Computed values

WCoP (#62), under biaxial strain of +1% in the (001) plane; GGA-PBE (remark: doubtful: the average over energy may be far from the value at the Fermi level itself, and can even change the other way); density of states within about 0.4 eV of the Fermi level 0.629 states/eV per atom